At the HSE06 on r2SCAN geometries level, an O atom (bonded to 2 In and 1 Ga; 3.26 Å from the defect) at an O vacancy holding one H (charge +1; as H on metal; the missing O was bonded to 3 In and 1 Ga; nearest metals In at 1.9 Å, In at 2.2 Å, In at 2.6 Å, Ga at 2.7 Å and In at 3.8 Å) in amorphous phase of In-Ga-Zn-O with 3:2:1 cation stoichiometry (remark: such values missed their lab check; a learned potential made the glass) shows an electric quadrupole coupling constant C_Q of the O-17 nucleus of 6.43 MHz.
According to RPBE//r2SCAN+rVV10, the reaction O-MoCl4* + GeH4 → O-MoHCl3* + GeH3Cl (ligand swap with a co-reactant; following O-H* + MoCl5 → O-MoCl4* + HCl; the grafted Mo is bonded to one O of the surface) on α-cristobalite SiO2(101) with 4.9 single Si-OH groups per nm² (1.63 nm² cell) (remark: not checked against measurements) has a precursor-state adsorption energy before reaction (negative = bound) of 0.25 eV, an energy change on going from the separated reactants to the separated products of 0.16 eV, a product-complex energy relative to the separated reactants (products adsorbed, not yet desorbed) of 0.43 eV and a ΔE_des of the gaseous product of -0.27 eV.
At the r2SCAN+rVV10 level, a surface O atom (bonded to 2 Hf, and to Ru of the adsorbate; 0.7 Å below the adsorbate-free surface's top heavy atom) beside the adsorbed product of the step O-H* + RuCp2 → O-Ru(C5H5)* + CpH on (-111)-oriented monoclinic HfO2 after surface hydroxylation (2.3 × 10¹⁴ terminal and 2.3 × 10¹⁴ bridging OH groups/cm²) (coverage 0.76 per nm²) (remark: the product may have lower forms) shows a shortest O–Hf bond of 2.04 Å, a maximum bond distance r_max(O–Hf) of 2.06 Å and a d(O–Ru_ads) of 2.10 Å.
According to ωB97M-V//PBE0-D3(BJ), the gas-phase reaction TaCl4(NH2) → TaCl3(NH2) + Cl has a BDE_298 of 374.0 kJ/mol, a Gibbs free energy change of the reaction at 298 K and 1 bar of 327 kJ/mol, a Gibbs free energy change of the reaction at 500 K and 1 bar of 295 kJ/mol and a Gibbs free energy change of the reaction at 700 K and 1 bar of 264 kJ/mol.
According to DFT (LDA), perovskite-phase SrTiO3 with La occupying 1 of the Sr sites and Al occupying 1 of the Ti sites in 8 formula units (one quasi-random cell, stress-free, space group P1) (remark: not checked against measurements) has a calculated E_g of 2.0 eV.
At the r2SCAN+rVV10 level, bis(ethylbenzene)molybdenum adsorbed on a full inhibitor layer of (dimethylamino)trimethylsilane (bound by SiMe3(NMe2) → SiC5H14N* + ½ H2; 2.0 per nm²), less one molecule per cell, on Mo (110), bare (1.54 nm² cell) (remark: not checked against measurements; a structure isn't fully relaxed) shows a non-dissociative adsorption energy (negative if bound) of -3.22 eV.
According to HISS, substitutional Cl at the O site in amorphous InGaZnO4 (remark: a learned potential made the glass; not checked against measurements) has a standard deviation over sites of the reaction energy for filling the O vacancy from ½Cl2 (charge 0 when empty, +1 when filled, Fermi level at the CBM) of 0.58 eV and a standard deviation over sites of the reaction energy for filling the O vacancy from ½Cl2 (charge +2 when empty, +1 when filled, Fermi level at the CBM) of 0.57 eV.
At the PBEsol + Landauer transport level, the Σ83 (735)[11-2] symmetric tilt grain boundary in rock-salt TaC (remark: the same calculation in r2SCAN missed its lab check on pure metals' clean boundaries) shows an areal resistance of 1.39 fΩ m², a ⟨R⟩, average electron reflection probability of 60.8 % and a Landauer G/A of 0.4362 ×10¹⁵ S/m².
At the r2SCAN+rVV10 level, the reaction O-H* + Si2H6 → O-SiH3* + SiH4 on a-Si2N2O with mixed termination (1.7 NH2 + 3.4 OH + 3.4 NH per nm²) (1.18 nm² cell) (remark: its edge-sharing tetrahedra may be unusually reactive; one patch of a glass that a learned potential made; the slab has a lower form) shows a d_Si-O (new bond, product state) of 1.63 Å.
According to transition-state theory on optB88-vdW//r2SCAN+rVV10, bis(cyclopentadienyl)dihydridomolybdenum adsorbed on a full inhibitor layer of bis(dimethylamino)dimethylsilane (bound by SiMe2(NMe2)2 → SiC4H12N* + C2H6N*; 1.1 per nm²) on clean TiN(100) (1.78 nm² cell) (remark: not checked against measurements; its electronic state is in doubt; with estimated vibrations) has an Arrhenius desorption activation energy of the intact molecule at 250 °C of 0.70 eV, a log10(k_des/s⁻¹) for molecular desorption at 150 °C of 8.7, a log10(k_des/s⁻¹) for molecular desorption at 250 °C of 10.3 and a log10(k_des/s⁻¹) for molecular desorption at 350 °C of 11.3.
At the r2SCAN ΔSCF level, the metal atom (of those within 4 Å) whose 1s level changes most at an O vacancy (charge +2) in amorphous Ga-Zn-O with Ga:Zn = 1:1 (remark: not checked against measurements; a learned potential made the glass; some sites include a lasting rearrangement of the glass) shows a 1σ of the Zn 2p CLS (N = 6 sites with Zn as that atom) of 0.46 eV.
At the B2GP-PLYP-D3(BJ)//ωB97X-D3(BJ) level, the gas-phase dissociative ionization e⁻ + Ga(GeH3)Cl2 → GaCl2⁺ + GeH3 + 2 e⁻ (remark: not checked against measurements) shows a thermochemical threshold E_th(0 K) of 11.00 eV.
At the DFT (r2SCAN) level, a Ga atom (bonded to 4 O; 3.33 Å from the defect) at an O vacancy (charge 0; the missing O was bonded to 3 Ga; nearest metals Ga at 1.4 Å, Ga at 1.6 Å, Ga at 2.3 Å, Zn at 3.2 Å and Ga at 3.3 Å) in amorphous Ga-Zn-O with Ga:Zn = 2:1 (remark: not checked against measurements; a learned potential made the glass; with the core hole its sign may differ) shows a Ga 1s binding energy shift in the initial-state approximation, relative to the Ga mean in the pristine film of -0.08 eV and a Ga 1s binding energy shift without final-state effects, relative to the same atom in the absence of the defect of 0.17 eV.
According to HSE06 on r2SCAN geometries, SnO2 (P42/mnm) with As on 4.17% of the Sn sites (1.1×10²¹ cm⁻³) (periodic array of neutral dopants, at the undoped r2SCAN lattice, no spin-orbit coupling) (remark: not checked against measurements) has a ΔE_V on doping (host-core aligned) of 0.001 eV, a valence-band-edge spectral weight after doping of 99 %, an As character of the VBM of 0.0 %, a change in CBM energy due to doping, with the host atom cores as reference of -0.437 eV, a retained spectral weight at the conduction band minimum (CBM) of 91 % and an arsenic character of the conduction band edge of 6.4 %.
According to PBEsol ΔSCF on r2SCAN+rVV10 geometries, a surface N atom (bonded to 2 H and Si, and to Si of the adsorbate; donating an H bond to N; level with the adsorbate-free surface's top heavy atom) beside the adsorbed product of the step N-H* + N-Si(SiCl3)Cl2* → (N)2Si(SiCl3)Cl* + HCl (earlier: Si2Cl6 binds at N-H and loses Cl as HCl; SiCl3 = trichlorosilyl) on β-Si3N4(0001) (6.0 NH2/nm², 6.0 NH/nm²) (coverage 0.67 per nm²) (remark: its lab check passed, but had no case like this; the product may have lower forms) has a N 1s binding energy (referenced to the vacuum level of the adsorbate-free surface, calibrated to one measured line) of 402.62 eV and a N 1s BE shift from the substrate signal of 2.06 eV.
At the r2SCAN+rVV10 level, rearranged bare β-Ga2O3(010) after HBr adsorption to a coverage of 0.7 nm⁻² (1.37 nm² cell) shows a change in the vacuum level from the unmodified surface, with potentials aligned deep in the slab of -0.29 eV.